Calculated properties

According to GGA-PBEsol, Ca3P2 in P-3m1 (+2% uniaxial strain along [11-20]) has a hole eff. mass (directional harmonic avg.) of 0.368 mₑ, a strain energy E_s of 0.788 meV/atom and an axial stress under uniaxial loading (tensile positive) of 0.530 GPa.
At the GGA-PBEsol level, InGa2P3 in P3m1 shows a hole eff. mass (directional harmonic avg.) of 0.196 mₑ.
According to GGA-PBE, KPb2Br5 in I4/mcm has a hole eff. mass (directional harmonic avg.) of 1.491 mₑ.
According to rev-vdW-DF2, CrMoO6 in P2_1/m ((001) biaxial strain, ε = -2.25%) (remark: doubtful) has a hole eff. mass (directional harmonic avg.) of 1.728 mₑ.
At the GGA-PBEsol level, ordered Ba0.5Sr0.5TiO3 in Amm2 (at 4 GPa) (remark: doubtful) shows a hole eff. mass (directional harmonic avg.) of 1.135 mₑ.
At the GGA-PBE level, KBaTiBiO6 in F-43m (at 12 GPa) (remark: doubtful) shows a hole eff. mass (directional harmonic avg.) of 1.219 mₑ.
At the r2SCAN+rVV10 level, RuO4 in C2/c (at 4 GPa) shows a hole eff. mass (directional harmonic avg.) of 1.674 mₑ.
According to GGA-PBE, KSrCO3F in P-6m2 (remark: doubtful) has a hole eff. mass (directional harmonic avg.) of 1.961 mₑ.
At the DFT-LDA level, SnSiSe4 in C2 shows a hole eff. mass (directional harmonic avg.) of 0.881 mₑ.
At the PBE+D3(BJ) level, MgZnNBr in R3m (remark: doubtful) shows a hole eff. mass (directional harmonic avg.) of 0.664 mₑ.
According to SCC-DFTB (tight binding), diamond (C) has a hole eff. mass (directional harmonic avg.) of 0.438 mₑ. Experimentally, it has a hole mass of 0.75 m_e (diamond, 298 K).
At the GGA-PBEsol level, Sb2O5 in P2_1/c ((100) biaxial strain, ε = -0.8%) (remark: doubtful: this method may have relaxed the cell to another structure than the given one) shows a hole eff. mass (directional harmonic avg.) of 0.890 mₑ.
At the optB88-vdW level, aphthitalite (K1.5Na0.5SO4) (remark: doubtful) shows a hole eff. mass (directional harmonic avg.) of 4.251 mₑ.
At the GGA-PBEsol level, ordered LiTa0.5Nb0.5O3 in R-3 (under biaxial strain of +2.4% in the (0001) plane, other dimensions fixed) shows a hole eff. mass (directional harmonic avg.) of 2.019 mₑ, a strain energy E_s of 10.66 meV/atom and a mean in-plane stress (negative in compression) of 6.814 GPa.
According to optB88-vdW, a two-dimensional (2D) nanosheet of PbSnO2 (in-plane uniaxial ε = +1%, ⊥ shortest lattice translation) has a hole eff. mass (directional harmonic avg.) of 3.972 mₑ.
At the GGA-PBE level, LaSnAlTiO6 in F-43m (remark: doubtful) shows a hole eff. mass (directional harmonic avg.) of 0.843 mₑ.